Crystal & Symmetry & System & Theory & Theoretical bandgap energy [eV] & lab value \\
\hline
GeHf3N8Sn4 & Pm, #6 & - & DFT (PBE) & 1.29 & - \\
BaNi8Sn2Zr & Cmmm, #65 & uniaxially strained by -2.25% along [100] & DFT (PBE) & 0.00 & - \\
Au2CoCu3 & P2/m, #10 & - & DFT (PBE) & 0.00 & - \\
HfS8TaW2 & P-6m2, #187 & - & DFT (PBE) & 0.00 & - \\
β-N4Si3 & P63/m, #176 & (10-10) plane strained biaxially by +2% & HSE06@PBE & 5.32 & unstrained N4Si3 (c (cubic), Fd-3m): band gap = 4.8 eV \\
O4TaTl & Cmc21, #36 & - & DFT (PBE) & 0.86 & - \\
O8TiV2W & P2/m, #10 & external pressure of 8 GPa & DFT (PBEsol) & 0.00 & - \\
NbSiC2 & R3m & - & AM05 & 0.00 & - \\